formula & case & method & ¹³C isotropic hyperfine parameter a$_{iso}$ [MHz] & b(¹³C) (where A∥ = a + 2b) [MHz] & Voronoi spin population of the atom [electrons] \\
\hline
4H-silicon carbide & Ti interstitial defect, 4H polytype, charge +2, spin 1, about C3v symmetry, nucleus: C with 4 Si at 1.78 to 1.90 Å, 3.99 Å from the atom with the most spin, mean of 3 alike & PBEsol on HSE06 geometries & 5.06 & 0.72 & 0.009 \\